Simulation summary

| compound | symmetry | case | theory | volume per atom [Å³ per atom] |
|---|---|---|---|---|
| Bi3Te2Se | P3m1 | +1% biaxial strain in the (0001) plane | PET-OMat-S+D3(BJ) (machine-learned potential) | 33 |